Within r²SCAN, the (10-11) facet of LiTa3Os4 (R-3m) is found to have an electron work function of 4.07 eV.
The (212) facet of Mg5InAl9Te20 (I-4) was studied in r2SCAN+rVV10, where its surface energy per unit area equals 0.56 J m-2.
Within r²SCAN, Al8Ge (I4/mmm) is found to have a mass density of 3.30 g/cm3, a decomposition energy ΔEd (compound minus competing phases) of 68 meV/atom, a cohesive energy of the solid of 3.56 eV/atom and a DOS(EF) of 0.37 per eV per atom.
Within r²SCAN, CaTi6VN8 (Fm-3m) is found to have an elastic shear modulus of 189 GPa and a tensile modulus of 459 GPa.